According to scalar-relativistic r2SCAN, an isolated neutral Kr–Hg atom pair (lowest electronic state found, unrestricted calculation) has a ⟨S²⟩ value at R = 0.8 Å of 0.00, a ⟨S²⟩ value at R = 0.9 Å of 0.00, a ⟨S²⟩ value at R = 1 Å of 0.00, a ⟨S²⟩ value at R = 1.1 Å of 0.00, a ⟨S²⟩ value at R = 1.2 Å of 0.00 and a ⟨S²⟩ value at R = 1.3 Å of 0.00. At the scalar-relativistic r2SCAN level, an isolated pair of neutral Fe and Sr atoms (lowest electronic state found, spin-unrestricted) shows a ⟨S²⟩ value at R = 0.6 Å of 0.23, a ⟨S²⟩ value at R = 0.7 Å of 0.74, a ⟨S²⟩ value at R = 0.8 Å of 0.00, a ⟨S²⟩ value at R = 0.9 Å of 0.00, a ⟨S²⟩ value at R = 1 Å of 0.00 and a ⟨S²⟩ value at R = 1.1 Å of 0.00. According to scalar-relativistic r2SCAN, an isolated pair of neutral B and Al atoms (lowest electronic state found, spin-unrestricted) has a ⟨S²⟩ value at R = 0.07 Å of 0.00, a ⟨S²⟩ value at R = 0.1 Å of 0.00, a ⟨S²⟩ value at R = 0.125 Å of 0.00, a ⟨S²⟩ value at R = 0.15 Å of 0.00, a ⟨S²⟩ value at R = 0.2 Å of 0.00 and a ⟨S²⟩ value at R = 0.25 Å of 2.01. At the scalar-relativistic r2SCAN level, an isolated pair of neutral Fe and Se atoms (lowest electronic state found, spin-unrestricted) shows a ⟨S²⟩ value at R = 1.2 Å of 6.01, a ⟨S²⟩ value at R = 1.3 Å of 6.01, a ⟨S²⟩ value at R = 1.4 Å of 6.01, a ⟨S²⟩ value at R = 1.5 Å of 6.02, a ⟨S²⟩ value at R = 1.6 Å of 6.03 and a ⟨S²⟩ value at R = 1.8 Å of 6.04. At the scalar-relativistic r2SCAN level, an isolated neutral Pd–Ta atom pair (lowest electronic state found, unrestricted calculation) shows a ⟨S²⟩ value at R = 0.9 Å of 3.82, a ⟨S²⟩ value at R = 1 Å of 3.81, a ⟨S²⟩ value at R = 1.1 Å of 3.80, a ⟨S²⟩ value at R = 1.2 Å of 3.76, a ⟨S²⟩ value at R = 1.3 Å of 3.76 and a ⟨S²⟩ value at R = 1.4 Å of 3.76. According to scalar-relativistic r2SCAN, an isolated neutral Mg–Pd atom pair (lowest electronic state found, unrestricted calculation) has a ⟨S²⟩ value at R = 1.1 Å of 0.69, a ⟨S²⟩ value at R = 1.2 Å of 0.33, a ⟨S²⟩ value at R = 1.3 Å of 0.00, a ⟨S²⟩ value at R = 1.4 Å of 0.00, a ⟨S²⟩ value at R = 1.5 Å of 0.00 and a ⟨S²⟩ value at R = 1.6 Å of 0.00. According to scalar-relativistic r2SCAN, an isolated neutral Ne–Sb atom pair (lowest electronic state found, unrestricted calculation) has a ⟨S²⟩ value at R = 3 Å of 3.75 and a ⟨S²⟩ value at R = 3.25 Å of 3.75. According to scalar-relativistic r2SCAN, an isolated neutral Sc–Pt atom pair (lowest electronic state found, unrestricted calculation) has a ⟨S²⟩ value at R = 1.3 Å of 0.76, a ⟨S²⟩ value at R = 1.4 Å of 0.75, a ⟨S²⟩ value at R = 1.5 Å of 0.75, a ⟨S²⟩ value at R = 1.6 Å of 0.75, a ⟨S²⟩ value at R = 1.8 Å of 0.75 and a ⟨S²⟩ value at R = 2 Å of 0.76.